theta-Al₂O₃, +3.6% strain along [100], no Poisson relaxation by PBEsol (remark: doubtful: two programs disagree under PBEsol) => energy relative to the unstrained cell 9.478 meV/atom